First-principles data

When HCHO* → CH2* + O* on Mo(110) precovered with 6.2 Br/nm² (cell cross-section 1.12 nm^2) is calculated with rev-vdW-DF2, the length of the breaking C-O bond in the transition state is 1.80 Å, the absolute value of the transition-state imaginary frequency, frozen slab is 512 cm^-1, the q_Bader(ads) at the TS is -1.17 e and the E_ZPE(TS) − E_ZPE(IS) is -0.07 eV.
We ran rev-vdW-DF2 on CH3C(N)NCH2O* → CH3C(N)NCH2* + O* on Cu(111) and found that its length of the breaking C-O bond in the transition state is 2.02 Å, its absolute value of the transition-state imaginary frequency, frozen slab is 334 cm^-1, its q_Bader(ads) at the TS is -1.49 e and its E_ZPE(TS) − E_ZPE(IS) is -0.06 eV.